At the MACE-MPA-0 (machine-learned potential) level, Zr4CuZn in P4/mmm shows a bulk modulus of 103 GPa.

According to MACE-MPA-0 (machine-learned potential), Pb3GeO8 in R-3 has a bulk modulus of 153 GPa.

According to MACE-MPA-0 (machine-learned potential), Na3UO4 in I4/mmm has a bulk modulus of 68 GPa.

At the PET-OMAD-S (machine-learned potential) level, BeCuP in R-3m shows a bulk modulus of 128 GPa.

At the DFT-PBEsol level, La2YAlO6 in R-3 shows a bulk modulus of 154 GPa.

At the PET-OMat-S (machine-learned potential) level, Ca4Pt in P2/m shows a bulk modulus of 20 GPa.

At the DFT-PBEsol level, GaAl2As3 in C2221 shows a bulk modulus of 71 GPa.

At the rVV10 level, Pb2Ca2IBr7 in Cm shows a bulk modulus of 17 GPa.